{"compound": "KScRu2O6", "space_group": "Imm2", "system": "bismuth atom occupying a ruthenium lattice site, substituted fraction x = 1/6", "method": "DFT-r2SCAN", "density of states within about 0.4 eV of the Fermi energy [states/eV per atom]": 0.237, "spin polarization near the Fermi level [%]": -73.36, "M_tot per cell [μ_B]": 11, "maximum atom-resolved spin moment [μ_B]": 1.329}
{"compound": "LaScNi10", "space_group": "Pmmm", "system": "neutral C interstitial, 24-atom cell", "method": "DFT-HSE06", "remark": "doubtful: the cells may be in different spin or electronic states, so their differences needn't come from the stated change", "density of states within about 0.4 eV of the Fermi energy [states/eV per atom]": 0.311, "spin polarization near the Fermi level [%]": -7.78, "M_tot per cell [μ_B]": 8.305, "maximum atom-resolved spin moment [μ_B]": 0.817}
{"compound": "La8FeGa2", "space_group": "P-1", "system": "barium atom occupying a lanthanum lattice site (next to 4 Ga and 10 La), substituted fraction x = 1/24", "method": "DFT-r2SCAN", "density of states within about 0.4 eV of the Fermi energy [states/eV per atom]": 0.904}
{"compound": "L12 TiPt3", "space_group": "Pm-3m", "system": "scandium atom occupying a platinum lattice site, 8.33% Sc doping", "method": "DFT-PBEsol", "remark": "doubtful", "density of states within about 0.4 eV of the Fermi energy [states/eV per atom]": 0.803}
{"compound": "Cu7BiO12", "space_group": "Im-3", "system": "neutral bismuth on the copper site (6-fold site), 40-atom supercell", "method": "DFT-r2SCAN", "density of states within about 0.4 eV of the Fermi energy [states/eV per atom]": 0.331}
{"compound": "Ca2Ni3GaSi4", "space_group": "P-4m2", "system": "hafnium atom occupying a calcium lattice site, substituted fraction x = 1/8", "method": "DFT-r2SCAN", "density of states within about 0.4 eV of the Fermi energy [states/eV per atom]": 0.352}
{"compound": "Ba4PtPd2", "space_group": "I-42d", "system": "gold atom occupying a platinum lattice site, substituted fraction x = 1/4", "method": "DFT-PBEsol", "density of states within about 0.4 eV of the Fermi energy [states/eV per atom]": 0.535}
{"compound": "SrPtAs", "space_group": "I41md", "method": "HISS", "density of states within about 0.4 eV of the Fermi energy [states/eV per atom]": 0.315}
{"compound": "Hf2S2SeTe", "space_group": "P1", "method": "SOGGA11", "density of states within about 0.4 eV of the Fermi energy [states/eV per atom]": 0.140}
{"compound": "4Ha-tantalum diselenide", "method": "HSE06+D3(BJ)", "density of states within about 0.4 eV of the Fermi energy [states/eV per atom]": 0.549}
{"compound": "Mg3Zr4", "space_group": "P63/m", "system": "Sn substituting for Mg, 1 in 12", "method": "optB88-vdW", "density of states within about 0.4 eV of the Fermi energy [states/eV per atom]": 0.866}
{"compound": "AuCu4Zn4", "space_group": "I4/mmm", "system": "Ag substituting for Zn, 1 in 12", "method": "DFT-HSE06", "remark": "doubtful", "density of states within about 0.4 eV of the Fermi energy [states/eV per atom]": 0.247}
{"compound": "Ca2ZrPd9", "space_group": "P4/mmm", "system": "platinum atom occupying a palladium lattice site (site 3 of 4), substituted fraction x = 1/18", "method": "DFT (LDA)", "density of states within about 0.4 eV of the Fermi energy [states/eV per atom]": 0.698}
{"compound": "BaPdRhGe2", "space_group": "I-4m2", "system": "gold atom occupying a palladium lattice site, substituted fraction x = 1/5", "method": "rev-vdW-DF2", "density of states within about 0.4 eV of the Fermi energy [states/eV per atom]": 0.656}
{"compound": "Au6Sn3Bi", "space_group": "Cmc21", "method": "HLE17", "density of states within about 0.4 eV of the Fermi energy [states/eV per atom]": 0.345}
{"compound": "Ca3AuIn3Ge2", "space_group": "P31m", "system": "neutral interstitial hydrogen atom, 27-atom supercell", "method": "SCAN+rVV10", "density of states within about 0.4 eV of the Fermi energy [states/eV per atom]": 0.215}